We ran r2SCAN+rVV10 on SnGa$_2$Si$_3$O$_{11}$ [P1] (remark: doubtful) and found that its harmonic mean of the directional hole effective masses is 6.192 m_0. When Sn$_2$MoHfS$_8$ [C2/m] is calculated with PBEsol (remark: without LO-TO splitting), the highest Γ-point phonon frequency is 337 cm⁻¹.